Simulation summary

r²SCAN predicts that a Vac_Ta[0] center in TaSn2S2Se4 in P3m1 (calculated in a cell of 36 atoms) has an average DOS within approximately ±0.4 eV of the Fermi level of 0.214 states/eV per atom.
GGA-PBEsol gives a Vac_Y[0] center (site 2 of 3) in Y5ZrSb6 in C2/m (calculated in a cell of 36 atoms) an average DOS within approximately ±0.4 eV of the Fermi level of 0.268 states/eV per atom.
LDA predicts that Pt6Cu2Zn in Fmmm has an average DOS within approximately ±0.4 eV of the Fermi level of 0.898 states/eV per atom.
HISS predicts that a Ca_Rh[0] center in CaRh3O4 in Pm-3n (calculated in a cell of 32 atoms) has an average DOS within approximately ±0.4 eV of the Fermi level of 0.366 states/eV per atom.